N_O in a-Ga$_2$O$_3$ (charge +1, as N bonded to an O, with O bonded to Ga at 1.96 Å, and N bonded to Ga at 1.88 Å, Ga at 1.90 Å, Ga at 1.97 Å) was studied in r2SCAN meta-GGA (remark: a learned potential made the glass), where its d(O–N) equals 1.481 Å, its highest defect-mode frequency in the harmonic, fixed-host approximation equals 887 cm⁻¹, its Bader charge of that O equals -0.84 e and its Bader charge of that N equals -0.99 e. N_O in a-InGaZnO$_4$ (charge +1, as N bonded to an O, with O bonded to Ga at 1.99 Å, Zn at 2.34 Å, Zn at 2.47 Å, and N bonded to Ga at 1.94 Å, In at 2.16 Å, In at 2.23 Å) was studied in r2SCAN meta-GGA (remark: a learned potential made the glass), where its d(O–N) equals 1.525 Å, its highest defect-mode frequency in the harmonic, fixed-host approximation equals 760 cm⁻¹, its Bader charge of that O equals -0.86 e and its Bader charge of that N equals -0.91 e.